Relaxed structures from a DFT study of these cases:
- a 2-atom Sb cluster on bare wurtzite ZnO(10-10)
- a single Sb adatom on bare wurtzite ZnO(10-10)
- a 3-atom Sb cluster on bare wurtzite ZnO(10-10)
- a 4-atom Sb cluster on bare wurtzite ZnO(10-10)
- a 5-atom Sb cluster on bare wurtzite ZnO(10-10)
- a 6-atom Sb cluster on bare wurtzite ZnO(10-10)

They can include metastable forms and reference structures, such as a clean host or a free molecule. Learned potentials proposed many of the starting structures, and made any amorphous part.

A slab (O64Sb4Zn64), relaxed in r2SCAN+rVV10 with the first 64 atoms held:
132
Lattice="12.9027 0 0 0 10.3924 0 0 0 27.8" pbc="T T F"
O 1.607 1.972 2
O 4.833 1.972 2
O 8.059 1.972 2
O 11.284 1.972 2
O 1.607 7.168 2
O 4.833 7.168 2
O 8.059 7.168 2
O 11.284 7.168 2
Zn 1.607 0.163 2.344
Zn 4.833 0.163 2.344
Zn 8.059 0.163 2.344
Zn 11.284 0.163 2.344
Zn 1.607 5.359 2.344
Zn 4.833 5.359 2.344
Zn 8.059 5.359 2.344
Zn 11.284 5.359 2.344
Zn 3.22 2.578 2.815
Zn 6.446 2.578 2.815
Zn 9.671 2.578 2.815
Zn 12.897 2.578 2.815
Zn 3.22 7.774 2.815
Zn 6.446 7.774 2.815
Zn 9.671 7.774 2.815
Zn 12.897 7.774 2.815
O 3.22 4.541 2.964
O 6.446 4.541 2.964
O 9.671 4.541 2.964
O 12.897 4.541 2.964
O 3.22 9.737 2.964
O 6.446 9.737 2.964
O 9.671 9.737 2.964
O 12.897 9.737 2.964
O 3.22 1.941 4.765
O 6.446 1.941 4.765
O 9.671 1.941 4.765
O 12.897 1.941 4.765
O 3.22 7.137 4.765
O 6.446 7.137 4.765
O 9.671 7.137 4.765
O 12.897 7.137 4.765
Zn 3.22 5.179 4.878
Zn 6.446 5.179 4.878
Zn 9.671 5.179 4.878
Zn 12.897 5.179 4.878
Zn 3.22 10.376 4.878
Zn 6.446 10.376 4.878
Zn 9.671 10.376 4.878
Zn 12.897 10.376 4.878
Zn 1.607 2.556 5.675
Zn 4.833 2.556 5.675
Zn 8.059 2.556 5.675
Zn 11.284 2.556 5.675
Zn 1.607 7.752 5.675
Zn 4.833 7.752 5.675
Zn 8.059 7.752 5.675
Zn 11.284 7.752 5.675
O 1.607 4.53 5.758
O 4.833 4.53 5.758
O 8.059 4.53 5.758
O 11.284 4.53 5.758
O 1.607 9.726 5.758
O 4.833 9.726 5.758
O 8.059 9.726 5.758
O 11.284 9.726 5.758
O 1.59 1.93 7.546
O 4.851 1.93 7.546
O 1.584 7.129 7.537
O 4.856 7.129 7.537
O 8.038 1.939 7.587
O 11.306 1.939 7.587
Zn 1.591 5.16 7.629
Zn 4.848 5.16 7.629
Zn 8.061 5.165 7.639
Zn 11.282 5.164 7.639
O 8.043 7.149 7.587
O 11.3 7.149 7.587
Zn 1.595 10.366 7.612
Zn 4.845 10.366 7.612
Zn 8.062 10.355 7.641
Zn 11.28 10.355 7.641
Zn 3.22 2.589 8.422
Zn 3.22 7.742 8.405
Zn 0.03 2.589 8.507
Zn 6.411 2.59 8.507
Zn 9.672 2.573 8.452
O 3.22 4.535 8.473
O 9.671 4.538 8.549
Zn 0.03 7.751 8.512
Zn 6.41 7.751 8.512
Zn 9.672 7.783 8.451
O 3.22 9.71 8.492
O 6.454 4.548 8.55
O 12.888 4.548 8.55
O 0.004 9.727 8.56
O 6.436 9.727 8.561
O 9.671 9.748 8.586
O 3.221 1.894 10.235
O 3.22 7.104 10.22
Zn 3.22 10.368 10.311
O 0.061 1.943 10.43
O 6.38 1.943 10.43
O 9.672 1.931 10.387
Zn 3.219 5.112 10.399
O 0.068 7.152 10.435
O 6.373 7.153 10.435
O 9.671 7.151 10.38
Zn 6.493 10.384 10.421
Zn 12.849 10.383 10.42
Zn 0.017 5.145 10.497
Zn 6.423 5.145 10.497
Zn 9.671 5.17 10.49
Zn 9.671 10.354 10.547
Zn 8.033 2.751 10.973
Zn 11.313 2.752 10.973
Zn 8.028 7.918 10.991
Zn 11.315 7.917 10.991
Zn 1.713 2.643 11.307
Zn 4.729 2.645 11.304
O 1.628 4.527 11.267
O 4.811 4.528 11.268
O 8.056 4.567 11.301
O 11.286 4.568 11.301
O 1.623 9.716 11.328
O 4.816 9.716 11.328
Zn 1.72 7.605 11.355
Zn 4.72 7.607 11.353
O 8.03 9.742 11.351
O 11.312 9.742 11.351
Sb 1.668 9.998 13.355
Sb 4.768 9.998 13.356
Sb 3.218 2.023 13.598
Sb 3.217 7.49 13.657

A slab (O64Sb4Zn64), relaxed in r2SCAN+rVV10 with the first 64 atoms held:
132
Lattice="12.9027 0 0 0 10.3924 0 0 0 27.8" pbc="T T F"
O 1.607 1.972 2
O 4.833 1.972 2
O 8.059 1.972 2
O 11.284 1.972 2
O 1.607 7.168 2
O 4.833 7.168 2
O 8.059 7.168 2
O 11.284 7.168 2
Zn 1.607 0.163 2.344
Zn 4.833 0.163 2.344
Zn 8.059 0.163 2.344
Zn 11.284 0.163 2.344
Zn 1.607 5.359 2.344
Zn 4.833 5.359 2.344
Zn 8.059 5.359 2.344
Zn 11.284 5.359 2.344
Zn 3.22 2.578 2.815
Zn 6.446 2.578 2.815
Zn 9.671 2.578 2.815
Zn 12.897 2.578 2.815
Zn 3.22 7.774 2.815
Zn 6.446 7.774 2.815
Zn 9.671 7.774 2.815
Zn 12.897 7.774 2.815
O 3.22 4.541 2.964
O 6.446 4.541 2.964
O 9.671 4.541 2.964
O 12.897 4.541 2.964
O 3.22 9.737 2.964
O 6.446 9.737 2.964
O 9.671 9.737 2.964
O 12.897 9.737 2.964
O 3.22 1.941 4.765
O 6.446 1.941 4.765
O 9.671 1.941 4.765
O 12.897 1.941 4.765
O 3.22 7.137 4.765
O 6.446 7.137 4.765
O 9.671 7.137 4.765
O 12.897 7.137 4.765
Zn 3.22 5.179 4.878
Zn 6.446 5.179 4.878
Zn 9.671 5.179 4.878
Zn 12.897 5.179 4.878
Zn 3.22 10.376 4.878
Zn 6.446 10.376 4.878
Zn 9.671 10.376 4.878
Zn 12.897 10.376 4.878
Zn 1.607 2.556 5.675
Zn 4.833 2.556 5.675
Zn 8.059 2.556 5.675
Zn 11.284 2.556 5.675
Zn 1.607 7.752 5.675
Zn 4.833 7.752 5.675
Zn 8.059 7.752 5.675
Zn 11.284 7.752 5.675
O 1.607 4.53 5.758
O 4.833 4.53 5.758
O 8.059 4.53 5.758
O 11.284 4.53 5.758
O 1.607 9.726 5.758
O 4.833 9.726 5.758
O 8.059 9.726 5.758
O 11.284 9.726 5.758
O 4.833 1.924 7.548
O 1.587 7.125 7.538
O 1.608 1.945 7.559
O 8.026 1.941 7.586
O 11.281 1.937 7.568
Zn 8.068 5.146 7.639
Zn 1.594 5.155 7.631
Zn 4.836 5.16 7.636
Zn 11.285 5.17 7.642
O 4.83 7.141 7.567
O 8.086 7.13 7.56
O 11.316 7.149 7.587
Zn 1.611 10.374 7.618
Zn 4.836 10.357 7.618
Zn 8.06 10.364 7.639
Zn 11.273 10.353 7.631
Zn 0.001 2.612 8.442
Zn 3.179 7.745 8.443
Zn 6.463 7.757 8.424
Zn 3.24 2.6 8.46
Zn 6.395 2.573 8.52
Zn 9.658 2.574 8.455
O 6.452 4.532 8.522
O 3.212 4.553 8.512
Zn 0.038 7.747 8.53
Zn 9.693 7.78 8.458
O 0.003 9.72 8.514
O 3.224 9.714 8.529
O 9.679 4.536 8.55
O 12.893 4.568 8.569
O 6.436 9.723 8.555
O 9.666 9.743 8.569
O 3.239 1.935 10.304
O 12.884 1.941 10.337
O 3.116 7.11 10.314
O 6.505 7.079 10.329
Zn 3.258 0.005 10.362
Zn 6.476 0.001 10.431
O 6.35 1.942 10.433
O 9.667 1.932 10.381
O 9.695 7.141 10.38
Zn 12.816 10.374 10.363
Zn 3.192 5.103 10.463
Zn 6.449 5.073 10.476
Zn 0.028 5.202 10.525
Zn 9.669 5.163 10.496
O 0.115 7.195 10.464
Zn 9.672 10.358 10.527
Zn 4.807 7.632 10.891
Zn 8.015 2.705 10.99
Zn 11.287 2.78 10.978
Zn 8.072 7.938 11
Zn 11.334 7.907 11.006
Zn 1.628 2.673 11.065
O 4.818 4.538 11.247
O 1.604 4.503 11.326
O 8.072 4.526 11.308
O 11.298 4.593 11.309
O 4.828 9.56 11.259
O 11.299 9.736 11.321
O 8.03 9.757 11.331
O 1.602 9.873 11.282
Zn 4.742 2.648 11.489
Zn 1.691 7.781 11.515
Sb 1.418 0.324 13.194
Sb 5.007 9.392 13.358
Sb 3.943 1.57 13.806
Sb 2.464 8.202 14.035

A slab (O64Sb4Zn64), relaxed in r2SCAN+rVV10 with the first 64 atoms held:
132
Lattice="12.9027 0 0 0 10.3924 0 0 0 27.8" pbc="T T F"
O 1.607 1.972 2
O 4.833 1.972 2
O 8.059 1.972 2
O 11.284 1.972 2
O 1.607 7.168 2
O 4.833 7.168 2
O 8.059 7.168 2
O 11.284 7.168 2
Zn 1.607 0.163 2.344
Zn 4.833 0.163 2.344
Zn 8.059 0.163 2.344
Zn 11.284 0.163 2.344
Zn 1.607 5.359 2.344
Zn 4.833 5.359 2.344
Zn 8.059 5.359 2.344
Zn 11.284 5.359 2.344
Zn 3.22 2.578 2.815
Zn 6.446 2.578 2.815
Zn 9.671 2.578 2.815
Zn 12.897 2.578 2.815
Zn 3.22 7.774 2.815
Zn 6.446 7.774 2.815
Zn 9.671 7.774 2.815
Zn 12.897 7.774 2.815
O 3.22 4.541 2.964
O 6.446 4.541 2.964
O 9.671 4.541 2.964
O 12.897 4.541 2.964
O 3.22 9.737 2.964
O 6.446 9.737 2.964
O 9.671 9.737 2.964
O 12.897 9.737 2.964
O 3.22 1.941 4.765
O 6.446 1.941 4.765
O 9.671 1.941 4.765
O 12.897 1.941 4.765
O 3.22 7.137 4.765
O 6.446 7.137 4.765
O 9.671 7.137 4.765
O 12.897 7.137 4.765
Zn 3.22 5.179 4.878
Zn 6.446 5.179 4.878
Zn 9.671 5.179 4.878
Zn 12.897 5.179 4.878
Zn 3.22 10.376 4.878
Zn 6.446 10.376 4.878
Zn 9.671 10.376 4.878
Zn 12.897 10.376 4.878
Zn 1.607 2.556 5.675
Zn 4.833 2.556 5.675
Zn 8.059 2.556 5.675
Zn 11.284 2.556 5.675
Zn 1.607 7.752 5.675
Zn 4.833 7.752 5.675
Zn 8.059 7.752 5.675
Zn 11.284 7.752 5.675
O 1.607 4.53 5.758
O 4.833 4.53 5.758
O 8.059 4.53 5.758
O 11.284 4.53 5.758
O 1.607 9.726 5.758
O 4.833 9.726 5.758
O 8.059 9.726 5.758
O 11.284 9.726 5.758
O 1.622 1.936 7.553
O 4.818 1.936 7.554
O 8.046 1.952 7.578
O 11.296 1.952 7.578
Zn 1.587 5.175 7.599
Zn 4.853 5.175 7.599
Zn 8.074 5.153 7.635
Zn 11.268 5.153 7.635
O 1.617 7.143 7.57
O 4.823 7.144 7.57
O 8.053 7.129 7.568
O 11.29 7.129 7.568
Zn 1.608 10.362 7.639
Zn 4.832 10.362 7.639
Zn 8.058 10.367 7.642
Zn 11.284 10.366 7.642
O 3.22 4.501 8.429
Zn 3.22 2.52 8.535
Zn 0.037 2.553 8.491
Zn 6.402 2.554 8.491
Zn 9.671 2.58 8.462
O -0.001 4.531 8.521
O 6.441 4.532 8.522
Zn 0.003 7.798 8.452
Zn 3.22 7.818 8.471
Zn 6.438 7.798 8.451
Zn 9.671 7.773 8.452
O 9.671 9.735 8.548
O 9.671 4.545 8.581
O 3.22 9.763 8.562
O 6.446 9.75 8.553
O 12.897 9.751 8.553
Zn 3.221 5.155 10.216
O 0.066 1.972 10.389
O 3.22 1.998 10.417
O 6.373 1.973 10.389
O 9.672 1.954 10.386
Zn 6.516 5.161 10.387
Zn 12.827 5.161 10.386
O -0.001 7.122 10.353
O 3.22 7.113 10.365
O 6.442 7.123 10.353
O 9.671 7.121 10.375
Zn 3.219 0.011 10.513
Zn 9.671 5.149 10.546
Zn 0.02 10.386 10.504
Zn 6.42 10.387 10.503
Zn 9.672 10.374 10.493
Zn 8.02 2.709 11.006
Zn 11.323 2.71 11.007
Zn 8.052 7.96 10.971
Zn 11.291 7.958 10.971
Zn 1.607 7.893 11.11
Zn 4.834 7.894 11.106
O 1.641 4.606 11.227
O 4.799 4.606 11.229
O 8.036 4.538 11.34
O 11.307 4.54 11.34
O 1.618 9.727 11.312
O 4.822 9.728 11.311
O 8.048 9.772 11.294
O 11.294 9.77 11.294
Zn 1.632 2.481 11.5
Zn 4.806 2.484 11.499
Sb 1.752 5.33 13.146
Sb 4.688 5.327 13.149
Sb 1.756 2.655 14.117
Sb 4.675 2.652 14.116

A slab (O64Sb4Zn64), relaxed in r2SCAN+rVV10 with the first 64 atoms held:
132
Lattice="12.9027 0 0 0 10.3924 0 0 0 27.8" pbc="T T F"
O 1.607 1.972 2
O 4.833 1.972 2
O 8.059 1.972 2
O 11.284 1.972 2
O 1.607 7.168 2
O 4.833 7.168 2
O 8.059 7.168 2
O 11.284 7.168 2
Zn 1.607 0.163 2.344
Zn 4.833 0.163 2.344
Zn 8.059 0.163 2.344
Zn 11.284 0.163 2.344
Zn 1.607 5.359 2.344
Zn 4.833 5.359 2.344
Zn 8.059 5.359 2.344
Zn 11.284 5.359 2.344
Zn 3.22 2.578 2.815
Zn 6.446 2.578 2.815
Zn 9.671 2.578 2.815
Zn 12.897 2.578 2.815
Zn 3.22 7.774 2.815
Zn 6.446 7.774 2.815
Zn 9.671 7.774 2.815
Zn 12.897 7.774 2.815
O 3.22 4.541 2.964
O 6.446 4.541 2.964
O 9.671 4.541 2.964
O 12.897 4.541 2.964
O 3.22 9.737 2.964
O 6.446 9.737 2.964
O 9.671 9.737 2.964
O 12.897 9.737 2.964
O 3.22 1.941 4.765
O 6.446 1.941 4.765
O 9.671 1.941 4.765
O 12.897 1.941 4.765
O 3.22 7.137 4.765
O 6.446 7.137 4.765
O 9.671 7.137 4.765
O 12.897 7.137 4.765
Zn 3.22 5.179 4.878
Zn 6.446 5.179 4.878
Zn 9.671 5.179 4.878
Zn 12.897 5.179 4.878
Zn 3.22 10.376 4.878
Zn 6.446 10.376 4.878
Zn 9.671 10.376 4.878
Zn 12.897 10.376 4.878
Zn 1.607 2.556 5.675
Zn 4.833 2.556 5.675
Zn 8.059 2.556 5.675
Zn 11.284 2.556 5.675
Zn 1.607 7.752 5.675
Zn 4.833 7.752 5.675
Zn 8.059 7.752 5.675
Zn 11.284 7.752 5.675
O 1.607 4.53 5.758
O 4.833 4.53 5.758
O 8.059 4.53 5.758
O 11.284 4.53 5.758
O 1.607 9.726 5.758
O 4.833 9.726 5.758
O 8.059 9.726 5.758
O 11.284 9.726 5.758
O 1.615 1.935 7.568
O 4.845 1.949 7.571
O 8.046 1.949 7.571
O 11.277 1.935 7.568
Zn 1.607 5.171 7.642
Zn 4.834 5.165 7.638
Zn 8.057 5.165 7.638
Zn 11.284 5.171 7.642
O 1.62 7.149 7.578
O 4.848 7.131 7.553
O 8.043 7.131 7.553
O 11.271 7.149 7.578
Zn 1.59 10.351 7.633
Zn 4.812 10.374 7.597
Zn 8.079 10.374 7.597
Zn 11.301 10.351 7.633
Zn 12.897 2.579 8.449
O 6.446 9.694 8.423
Zn 3.231 2.605 8.452
Zn 6.446 2.627 8.478
Zn 9.661 2.605 8.452
O 12.897 4.54 8.548
Zn 6.446 7.713 8.535
Zn 3.264 7.751 8.488
Zn 9.627 7.751 8.488
Zn 12.897 7.78 8.458
O 3.224 9.727 8.519
O 9.668 9.728 8.519
O 3.221 4.557 8.554
O 6.446 4.571 8.567
O 9.671 4.557 8.554
O 12.897 9.744 8.581
Zn 6.447 10.359 10.203
O 3.225 1.932 10.352
O 6.446 1.923 10.368
O 9.666 1.932 10.352
O 12.897 1.929 10.372
O 3.294 7.17 10.388
O 6.446 7.192 10.419
O 9.597 7.17 10.388
O 12.896 7.157 10.383
Zn 3.147 10.363 10.38
Zn 9.744 10.363 10.38
Zn 3.251 5.19 10.505
Zn 6.445 5.204 10.521
Zn 9.64 5.191 10.505
Zn 12.897 5.184 10.494
Zn 12.897 10.349 10.548
Zn 1.613 2.77 10.966
Zn 11.278 2.769 10.966
Zn 1.647 7.909 11
Zn 11.243 7.91 11
Zn 4.831 2.69 11.133
Zn 8.06 2.692 11.131
O 4.867 9.807 11.217
O 8.025 9.806 11.218
O 4.843 4.53 11.325
O 8.047 4.53 11.324
O 1.617 4.581 11.294
O 11.273 4.581 11.294
O 1.631 9.737 11.338
O 11.26 9.738 11.338
Zn 4.859 7.686 11.494
Zn 8.031 7.685 11.496
Sb 4.98 0.154 13.127
Sb 7.911 0.153 13.128
Sb 4.985 7.874 14.111
Sb 7.902 7.874 14.113

A slab (O64Sb4Zn64), relaxed in r2SCAN+rVV10 with the first 64 atoms held:
132
Lattice="12.9027 0 0 0 10.3924 0 0 0 27.8" pbc="T T F"
O 1.607 1.972 2
O 4.833 1.972 2
O 8.059 1.972 2
O 11.284 1.972 2
O 1.607 7.168 2
O 4.833 7.168 2
O 8.059 7.168 2
O 11.284 7.168 2
Zn 1.607 0.163 2.344
Zn 4.833 0.163 2.344
Zn 8.059 0.163 2.344
Zn 11.284 0.163 2.344
Zn 1.607 5.359 2.344
Zn 4.833 5.359 2.344
Zn 8.059 5.359 2.344
Zn 11.284 5.359 2.344
Zn 3.22 2.578 2.815
Zn 6.446 2.578 2.815
Zn 9.671 2.578 2.815
Zn 12.897 2.578 2.815
Zn 3.22 7.774 2.815
Zn 6.446 7.774 2.815
Zn 9.671 7.774 2.815
Zn 12.897 7.774 2.815
O 3.22 4.541 2.964
O 6.446 4.541 2.964
O 9.671 4.541 2.964
O 12.897 4.541 2.964
O 3.22 9.737 2.964
O 6.446 9.737 2.964
O 9.671 9.737 2.964
O 12.897 9.737 2.964
O 3.22 1.941 4.765
O 6.446 1.941 4.765
O 9.671 1.941 4.765
O 12.897 1.941 4.765
O 3.22 7.137 4.765
O 6.446 7.137 4.765
O 9.671 7.137 4.765
O 12.897 7.137 4.765
Zn 3.22 5.179 4.878
Zn 6.446 5.179 4.878
Zn 9.671 5.179 4.878
Zn 12.897 5.179 4.878
Zn 3.22 10.376 4.878
Zn 6.446 10.376 4.878
Zn 9.671 10.376 4.878
Zn 12.897 10.376 4.878
Zn 1.607 2.556 5.675
Zn 4.833 2.556 5.675
Zn 8.059 2.556 5.675
Zn 11.284 2.556 5.675
Zn 1.607 7.752 5.675
Zn 4.833 7.752 5.675
Zn 8.059 7.752 5.675
Zn 11.284 7.752 5.675
O 1.607 4.53 5.758
O 4.833 4.53 5.758
O 8.059 4.53 5.758
O 11.284 4.53 5.758
O 1.607 9.726 5.758
O 4.833 9.726 5.758
O 8.059 9.726 5.758
O 11.284 9.726 5.758
O 4.833 1.924 7.538
O 1.616 1.942 7.565
O 8.05 1.941 7.565
O 11.284 1.94 7.571
Zn 11.284 5.148 7.65
Zn 1.598 5.158 7.63
Zn 4.833 5.172 7.613
Zn 8.067 5.158 7.63
O 1.619 7.131 7.565
O 4.833 7.136 7.556
O 8.046 7.131 7.565
O 11.284 7.125 7.564
Zn 4.833 10.349 7.637
Zn 1.607 10.359 7.641
Zn 8.059 10.358 7.641
Zn 11.284 10.354 7.644
Zn 0 7.773 8.443
Zn 9.665 7.772 8.443
Zn 3.25 2.55 8.472
Zn 0.005 2.577 8.454
Zn 6.417 2.55 8.471
Zn 9.661 2.578 8.454
O 3.23 4.524 8.519
O 6.435 4.524 8.518
Zn 3.236 7.795 8.46
Zn 6.43 7.794 8.46
O 0 4.54 8.565
O 9.665 4.541 8.565
O 3.22 9.748 8.553
O 6.446 9.747 8.552
O 9.67 9.732 8.551
O 12.898 9.733 8.551
O 3.232 7.112 10.343
O 6.434 7.111 10.343
O 0.009 1.945 10.374
O 9.657 1.945 10.374
O 3.276 1.966 10.359
O 6.391 1.966 10.356
Zn 6.511 5.149 10.375
Zn 3.155 5.15 10.374
O 0.006 7.128 10.362
O 9.66 7.128 10.363
Zn 0.003 5.16 10.519
Zn 9.662 5.16 10.52
Zn 0.003 10.367 10.499
Zn 3.251 10.379 10.499
Zn 6.415 10.379 10.498
Zn 9.663 10.367 10.499
Zn 1.65 2.715 11.007
Zn 8.016 2.714 11.008
Zn 11.285 2.745 10.979
Zn 11.284 7.946 10.96
Zn 1.63 7.956 10.961
Zn 8.036 7.957 10.961
Zn 4.833 7.844 11.217
O 1.629 4.544 11.332
O 8.036 4.542 11.332
O 4.832 4.571 11.343
O 11.284 4.559 11.326
O 4.833 9.695 11.316
O 1.624 9.766 11.307
O 8.041 9.767 11.307
O 11.284 9.758 11.303
Zn 4.833 2.519 11.46
Sb 4.835 5.653 13.079
Sb 4.859 1.797 13.921
Sb 3.435 4.046 14.935
Sb 6.288 4.059 14.904

A slab (O64Sb4Zn64), relaxed in r2SCAN+rVV10 with the first 64 atoms held:
132
Lattice="12.9027 0 0 0 10.3924 0 0 0 27.8" pbc="T T F"
O 1.607 1.972 2
O 4.833 1.972 2
O 8.059 1.972 2
O 11.284 1.972 2
O 1.607 7.168 2
O 4.833 7.168 2
O 8.059 7.168 2
O 11.284 7.168 2
Zn 1.607 0.163 2.344
Zn 4.833 0.163 2.344
Zn 8.059 0.163 2.344
Zn 11.284 0.163 2.344
Zn 1.607 5.359 2.344
Zn 4.833 5.359 2.344
Zn 8.059 5.359 2.344
Zn 11.284 5.359 2.344
Zn 3.22 2.578 2.815
Zn 6.446 2.578 2.815
Zn 9.671 2.578 2.815
Zn 12.897 2.578 2.815
Zn 3.22 7.774 2.815
Zn 6.446 7.774 2.815
Zn 9.671 7.774 2.815
Zn 12.897 7.774 2.815
O 3.22 4.541 2.964
O 6.446 4.541 2.964
O 9.671 4.541 2.964
O 12.897 4.541 2.964
O 3.22 9.737 2.964
O 6.446 9.737 2.964
O 9.671 9.737 2.964
O 12.897 9.737 2.964
O 3.22 1.941 4.765
O 6.446 1.941 4.765
O 9.671 1.941 4.765
O 12.897 1.941 4.765
O 3.22 7.137 4.765
O 6.446 7.137 4.765
O 9.671 7.137 4.765
O 12.897 7.137 4.765
Zn 3.22 5.179 4.878
Zn 6.446 5.179 4.878
Zn 9.671 5.179 4.878
Zn 12.897 5.179 4.878
Zn 3.22 10.376 4.878
Zn 6.446 10.376 4.878
Zn 9.671 10.376 4.878
Zn 12.897 10.376 4.878
Zn 1.607 2.556 5.675
Zn 4.833 2.556 5.675
Zn 8.059 2.556 5.675
Zn 11.284 2.556 5.675
Zn 1.607 7.752 5.675
Zn 4.833 7.752 5.675
Zn 8.059 7.752 5.675
Zn 11.284 7.752 5.675
O 1.607 4.53 5.758
O 4.833 4.53 5.758
O 8.059 4.53 5.758
O 11.284 4.53 5.758
O 1.607 9.726 5.758
O 4.833 9.726 5.758
O 8.059 9.726 5.758
O 11.284 9.726 5.758
O 8.056 7.12 7.538
O 1.607 1.929 7.564
O 4.846 1.936 7.565
O 8.056 1.94 7.556
O 11.272 1.935 7.565
Zn 1.607 5.158 7.644
Zn 4.833 5.164 7.641
Zn 8.059 5.152 7.638
Zn 11.284 5.162 7.642
O 1.607 7.137 7.571
O 4.845 7.14 7.569
O 11.278 7.136 7.562
Zn 4.824 10.355 7.63
Zn 8.056 10.369 7.612
Zn 11.294 10.355 7.629
Zn 1.607 10.345 7.65
Zn 3.226 2.578 8.441
Zn 12.891 2.578 8.442
Zn 6.462 2.603 8.46
Zn 9.654 2.596 8.459
Zn 6.478 7.745 8.48
Zn 9.644 7.747 8.464
Zn 3.23 7.777 8.451
Zn 12.886 7.774 8.456
O 6.455 9.719 8.519
O 9.66 9.722 8.516
O 3.221 4.538 8.55
O 9.672 4.548 8.551
O 12.896 4.538 8.552
O 6.445 4.556 8.557
O 3.226 9.739 8.566
O 12.891 9.736 8.565
O 6.456 1.92 10.344
O 9.658 1.912 10.343
O 9.617 7.161 10.344
O 3.232 1.937 10.361
O 12.883 1.934 10.361
O 3.232 7.145 10.371
O 12.881 7.144 10.376
O 6.508 7.168 10.376
Zn 9.736 10.342 10.371
Zn 6.375 10.352 10.371
Zn 3.226 5.175 10.5
Zn 6.481 5.185 10.506
Zn 9.639 5.185 10.496
Zn 12.888 5.174 10.503
Zn 3.229 10.362 10.523
Zn 12.885 10.358 10.519
Zn 1.605 2.75 10.959
Zn 4.855 2.769 10.957
Zn 11.258 2.763 10.956
Zn 1.605 7.949 10.976
Zn 4.871 7.915 11.001
Zn 11.236 7.905 11.015
Zn 8.059 2.643 11.227
O 8.062 4.496 11.319
O 1.607 4.562 11.302
O 4.849 4.578 11.306
O 11.265 4.572 11.306
O 4.854 9.741 11.334
O 11.262 9.737 11.331
O 1.606 9.761 11.325
O 8.049 9.775 11.337
Zn 8.065 7.721 11.467
Sb 8.085 0.468 13.069
Sb 8.379 7.028 13.917
Sb 9.816 9.367 14.721
Sb 6.989 9.21 15.089

A slab (O64Sb4Zn64), relaxed in PBEsol with the first 64 atoms held:
132
Lattice="12.9027 0 0 0 10.3924 0 0 0 27.8" pbc="T T F"
O 1.607 1.972 2
O 4.833 1.972 2
O 8.059 1.972 2
O 11.284 1.972 2
O 1.607 7.168 2
O 4.833 7.168 2
O 8.059 7.168 2
O 11.284 7.168 2
Zn 1.607 0.163 2.344
Zn 4.833 0.163 2.344
Zn 8.059 0.163 2.344
Zn 11.284 0.163 2.344
Zn 1.607 5.359 2.344
Zn 4.833 5.359 2.344
Zn 8.059 5.359 2.344
Zn 11.284 5.359 2.344
Zn 3.22 2.578 2.815
Zn 6.446 2.578 2.815
Zn 9.671 2.578 2.815
Zn 12.897 2.578 2.815
Zn 3.22 7.774 2.815
Zn 6.446 7.774 2.815
Zn 9.671 7.774 2.815
Zn 12.897 7.774 2.815
O 3.22 4.541 2.964
O 6.446 4.541 2.964
O 9.671 4.541 2.964
O 12.897 4.541 2.964
O 3.22 9.737 2.964
O 6.446 9.737 2.964
O 9.671 9.737 2.964
O 12.897 9.737 2.964
O 3.22 1.941 4.765
O 6.446 1.941 4.765
O 9.671 1.941 4.765
O 12.897 1.941 4.765
O 3.22 7.137 4.765
O 6.446 7.137 4.765
O 9.671 7.137 4.765
O 12.897 7.137 4.765
Zn 3.22 5.179 4.878
Zn 6.446 5.179 4.878
Zn 9.671 5.179 4.878
Zn 12.897 5.179 4.878
Zn 3.22 10.376 4.878
Zn 6.446 10.376 4.878
Zn 9.671 10.376 4.878
Zn 12.897 10.376 4.878
Zn 1.607 2.556 5.675
Zn 4.833 2.556 5.675
Zn 8.059 2.556 5.675
Zn 11.284 2.556 5.675
Zn 1.607 7.752 5.675
Zn 4.833 7.752 5.675
Zn 8.059 7.752 5.675
Zn 11.284 7.752 5.675
O 1.607 4.53 5.758
O 4.833 4.53 5.758
O 8.059 4.53 5.758
O 11.284 4.53 5.758
O 1.607 9.726 5.758
O 4.833 9.726 5.758
O 8.059 9.726 5.758
O 11.284 9.726 5.758
O 1.615 1.935 7.57
O 4.845 1.949 7.575
O 8.047 1.949 7.575
O 11.276 1.935 7.571
Zn 1.608 5.17 7.647
Zn 4.835 5.165 7.644
Zn 8.056 5.165 7.644
Zn 11.283 5.17 7.647
O 1.622 7.148 7.582
O 4.849 7.134 7.56
O 8.042 7.134 7.56
O 11.269 7.148 7.582
Zn 1.591 10.35 7.639
Zn 11.3 10.35 7.639
Zn 4.812 10.372 7.604
Zn 8.079 10.372 7.604
O 6.446 9.694 8.435
Zn 3.231 2.605 8.461
Zn 6.446 2.627 8.486
Zn 9.661 2.605 8.461
Zn 12.897 2.579 8.456
Zn 3.265 7.748 8.503
Zn 9.626 7.748 8.503
Zn 12.897 7.778 8.465
O 3.223 9.727 8.531
O 9.669 9.727 8.531
O 12.897 4.541 8.558
O 3.221 4.558 8.566
O 6.446 4.572 8.579
O 9.67 4.558 8.566
Zn 6.446 7.71 8.555
O 12.897 9.743 8.589
Zn 6.446 10.358 10.221
O 3.221 1.931 10.365
O 6.446 1.924 10.381
O 9.67 1.931 10.365
O 12.897 1.926 10.382
O 3.298 7.166 10.409
O 6.445 7.186 10.442
O 9.593 7.167 10.409
O 12.897 7.153 10.393
Zn 3.143 10.362 10.397
Zn 9.748 10.362 10.397
Zn 3.252 5.188 10.526
Zn 6.445 5.2 10.542
Zn 9.64 5.188 10.526
Zn 12.897 5.183 10.511
Zn 12.897 10.348 10.56
Zn 1.611 2.783 10.959
Zn 11.281 2.783 10.959
Zn 1.648 7.921 10.993
Zn 11.243 7.922 10.993
Zn 4.828 2.692 11.139
Zn 8.063 2.694 11.138
O 4.864 9.805 11.227
O 8.028 9.805 11.228
O 1.616 4.587 11.322
O 11.275 4.587 11.322
O 4.843 4.53 11.351
O 8.049 4.532 11.353
O 1.627 9.743 11.363
O 11.264 9.743 11.363
Zn 4.86 7.693 11.528
Zn 8.03 7.692 11.528
Sb 4.984 0.174 13.14
Sb 7.908 0.172 13.141
Sb 4.992 7.91 14.141
Sb 7.898 7.907 14.14
